{"compound": "GaP", "system": "P vacancy defect paired with a N-on-P substitution (Vac(P)–N(P)), charge 0, spin 1/2, about C1 symmetry, nucleus: P with 4 Ga at 2.35 to 2.38 Å, 6.16 Å from the atom with the most spin", "method": "r²SCAN on HSE06 geometries", "remark": "this charge is never the stable one; the isotropic part lacks core polarization", "isotropic ³¹P hyperfine coupling a [MHz]": 70.1, "axial ³¹P hyperfine coupling b (A∥ = a + 2b) [MHz]": 7.80}
{"compound": "InP", "system": "Si-on-In substitution paired with a P-on-In antisite defect (Si(In)–P(In)), charge +2, spin 1/2, about Cs symmetry, nucleus: P with 1 Si at 2.28 Å and 2 In at 2.62 Å, with the most spin", "method": "PBEsol on HSE06 geometries", "remark": "the isotropic part lacks core polarization; in a test radical the isotropic part was over 25% off the all-electron value", "isotropic ³¹P hyperfine coupling a [MHz]": 605, "axial ³¹P hyperfine coupling b (A∥ = a + 2b) [MHz]": 92.5}